{"compound": "Hf6CuZn5", "space_group": "C2/m, monoclinic", "method": "GGA-PBEsol", "electronic DOS in a window of about ±0.4 eV centered on the Fermi energy [states/eV per atom]": 0.709}